First-principles data

Within DFT-HSE06, the (11-20) surface of TiNiAl2 (P3m1) (7.0 Å film) is found to have a density of states within about 0.2 eV of the Fermi energy of 0.476 states/eV per atom.

Fe2TlSe2 (100) (I4/mmm) (5.4 Å film) was studied in DFT-HSE06, where its density of states within about 0.2 eV of the Fermi energy equals 0.220 states/eV per atom, its DOS spin polarization near EF equals -81.31 % and its largest atomic spin magnetic moment equals 3.302 μ_B.

BaIrAs2 (001) (Cmcm) (11.3 Å film) was studied in DFT-PBEsol, where its density of states within about 0.2 eV of the Fermi energy equals 0.568 states/eV per atom.

ScZrIn (10-10) (P6_3/mmc) (4.3 Å film) was studied in vdW-DF2 (remark: doubtful: the cells may differ in a second way, such as a distortion that only some of them made, so their differences needn't come from the stated change), where its density of states within about 0.2 eV of the Fermi energy equals 1.819 states/eV per atom.

Within MGGAC, HfZr2 (P6/mmm) is found to have a density of states within about 0.2 eV of the Fermi energy of 0.602 states/eV per atom and an average vF of 3.561 10⁵ m/s.

ScNiC2 (P4/nmm) was studied in DFT-PBEsol, where its density of states within about 0.2 eV of the Fermi energy equals 0.424 states/eV per atom.

Within r2SCAN+rVV10, FeAlGe (001) (P4/nmm) (10.9 Å film) is found to have a density of states within about 0.2 eV of the Fermi energy of 0.525 states/eV per atom.

ScZrTe (100) (P4/nmm) (12.2 Å film) was studied in HISS, where its density of states within about 0.2 eV of the Fermi energy equals 0.530 states/eV per atom.

Within DFT-PBEsol, Ba3In4Ge2 (010) (C2/m) (9.5 Å film) is found to have a density of states within about 0.2 eV of the Fermi energy of 0.598 states/eV per atom.

Within DFT-HSE06, Sc2CoGa (Fm-3m) (remark: not the ground state) is found to have a density of states within about 0.2 eV of the Fermi energy of 0.355 states/eV per atom and a DOS spin polarization near EF of 4.45 %.

Within DFT-HSE06, SrScPt2Zn (I-4m2) is found to have a density of states within about 0.2 eV of the Fermi energy of 0.403 states/eV per atom.

AuIn3 (Pmmn) was studied in DFT-PBEsol (remark: doubtful), where its density of states within about 0.2 eV of the Fermi energy equals 0.410 states/eV per atom.

A sheet of AsP (R-3m) (3 layers) was studied in vdW-DF3-opt2, where its density of states within about 0.2 eV of the Fermi energy equals 0.130 states/eV per atom.

The (100) surface of Nb2Se (C2/m) (6.9 Å film) was studied in DFT-r2SCAN (remark: doubtful), where its density of states within about 0.2 eV of the Fermi energy equals 0.604 states/eV per atom.

V2Pd3 (110) (I4/mmm) (7.6 Å film) was studied in r2SCAN+D3(BJ)-ATM (remark: doubtful: the run may have ended in a false, metastable or unconverged electronic or spin state), where its density of states within about 0.2 eV of the Fermi energy equals 0.856 states/eV per atom, its DOS spin polarization near EF equals 38.44 % and its largest atomic spin magnetic moment equals 2.293 μ_B.

The (110) surface of Y2IrNi (Fm-3m) (11.9 Å film) was studied in BLYP, where its density of states within about 0.2 eV of the Fermi energy equals 0.577 states/eV per atom.

Within DFT-PBEsol, MgZrSb (001) (I4/mmm) (22.1 Å film) is found to have a density of states within about 0.2 eV of the Fermi energy of 0.479 states/eV per atom.

A free-standing 2D crystal of AuF2 (Cmce) (1 layer) was studied in r2SCAN+D4, where its density of states within about 0.2 eV of the Fermi energy equals 0.605 states/eV per atom.

CoNiSi (001) (Pnma) (10.5 Å film) was studied in DFT-HSE06, where its density of states within about 0.2 eV of the Fermi energy equals 0.436 states/eV per atom.

A (001)-oriented film of Pt5Ni4 (about 8 Å thick ({210} on the underlying cubic axes)) was studied in DFT-HSE06, where its density of states within about 0.2 eV of the Fermi energy equals 0.386 states/eV per atom, its DOS spin polarization near EF equals -27.78 % and its largest atomic spin magnetic moment equals 1.325 μ_B.

Within vdW-DF-cx, VNi2Ga (P4/mmm) is found to have a density of states within about 0.2 eV of the Fermi energy of 0.952 states/eV per atom and an average vF of 3.124 10⁵ m/s.

The (001) surface of CaCo4Sn6 (I-42m) (9.3 Å film) was studied in r2SCAN+rVV10, where its density of states within about 0.2 eV of the Fermi energy equals 0.411 states/eV per atom.

MgZn2-type BaMg2 (10-10) (11.3 Å film) was studied in DFT (LDA), where its density of states within about 0.2 eV of the Fermi energy equals 0.882 states/eV per atom.

Within DFT (LDA), a (101) film of Ti5Sb3 (about 7 Å thick) is found to have a density of states within about 0.2 eV of the Fermi energy of 1.152 states/eV per atom.